With HSE06 ΔSCF on r²SCAN+rVV10 geometries, we obtain for a Cl atom (in Cl4Ta; bonded to Ta, and to Zn of the surface) of reacted TaCl5 (split into Cl4Ta (on O and Zn) and Cl (on Zn)) on hydroxylated wurtzite ZnO(0001), with 5.6 bridging OH per nm² (coverage 0.92 per nm²) (remark: its lab check passed, but had no case like this; the slab has an unscreened polarization field; the slab's own field lowers the top's lines by roughly 0.2 eV against the substrate's; other products may be lower) a BE(Cl 2p3/2) relative to E_vac of the surface prior to adsorption (single-line experimental calibration) of 201.77 eV.
With PBEsol ΔSCF on r²SCAN+rVV10 geometries, we obtain for a Cl atom (bonded to Si) of intact adsorbed SiCl2 on uncovered (111) face of iridium (surface concentration Γ = 0.98 nm⁻²) (remark: its lab check passed, but had no case like this; at best metastable, as a reacted form is lower) a BE(Cl 2p3/2) relative to the Fermi edge with single-line experimental calibration of 198.87 eV.
Calculations on a Cl atom (in ClMoO2; bonded to Mo) of reacted MoO2Cl2 (split into ClMoO2 (on O and Zr) and Cl (on Zr)) on clean monoclinic ZrO2(001) surface (surface concentration Γ = 0.93 nm⁻²) with PBEsol ΔSCF on r²SCAN+rVV10 geometries (remark: its lab check passed, but had no case like this; the surface is metastable, as it has a lower form; other products may be lower) yield a BE(Cl 2p3/2) relative to E_vac of the surface prior to adsorption (single-line experimental calibration) of 204.81 eV.
Calculations on a Cl atom (bonded to Si, and to Si of the surface; Cl-Si 2.48 Å, Cl-surface Si 2.08 Å) of intact adsorbed Si2Cl6 on bare β-Si3N4(0001) (coverage 0.67 per nm²) with r²SCAN ΔSCF on r²SCAN+rVV10 geometries (remark: its lab check passed, but had no case like this; the surface is metastable, as it has a lower form; partly dissociated, with a bond stretched by over 18%; at best metastable, as a reacted form is lower) yield a BE(Cl 2p3/2) relative to E_vac of the surface prior to adsorption (single-line experimental calibration) of 205.49 eV.